[hybrid DFT (HSE06)] Al₃PtRu₂ (Cmmm), neutral V_Ru center, 24 atoms/cell: electronic density of states near the Fermi level (within about 0.4 eV) = 0.202 states/eV per atom
[r²SCAN+D3(BJ)] Mo₂S₈TaW (Pm), neutral V_S center (site 5 of 8), 24 atoms/cell: electronic density of states near the Fermi level (within about 0.4 eV) = 0.290 states/eV per atom
[DFT (r2SCAN)] AsLa₄Te₇ (P4̄m2), neutral Asᵢ center, 24 atoms/cell (remark: doubtful: the cell's symmetry or starting geometry may have kept it from a lower structure): electronic density of states near the Fermi level (within about 0.4 eV) = 0.318 states/eV per atom
[DFT (r2SCAN)] Ag5Se (P-62m): electronic density of states near the Fermi level (within about 0.4 eV) = 0.208 states/eV per atom
[DFT (LDA)] SrAu6Ga4 (P-6m2), neutral Au vacancy (4-fold site), 33-atom cell: electronic density of states near the Fermi level (within about 0.4 eV) = 0.350 states/eV per atom
[DFT (PBEsol)] W3Mo5 (Pmm2), Cr substituting for Mo (site 4 of 5), 20% Cr: electronic density of states near the Fermi level (within about 0.4 eV) = 0.619 states/eV per atom
[DFT (r2SCAN)] BGeNb₂ (P6₃/mmc) (remark: doubtful): electronic density of states near the Fermi level (within about 0.4 eV) = 0.456 states/eV per atom
[DFT (r2SCAN)] HfIrRhSn (I4̄m2), neutral V_Ir center, 32 atoms/cell (remark: doubtful: the average over energy may be far from the value at the Fermi level itself, and can even change the other way): electronic density of states near the Fermi level (within about 0.4 eV) = 0.295 states/eV per atom
[MS-PBEl] Hf₄SSe₆Te (P3m1): electronic density of states near the Fermi level (within about 0.4 eV) = 0.195 states/eV per atom
[r²SCAN+rVV10] MgSc2Ni (P4/mmm), neutral Sc vacancy, 32-atom cell: electronic density of states near the Fermi level (within about 0.4 eV) = 0.675 states/eV per atom
[BEEF-vdW] RhRu₅ (C2/m): electronic density of states near the Fermi level (within about 0.4 eV) = 0.921 states/eV per atom
[HSE06+D3(BJ)] Hf2TaS5Te (P3m1), neutral Hf interstitial, 36-atom cell: electronic density of states near the Fermi level (within about 0.4 eV) = 0.209 states/eV per atom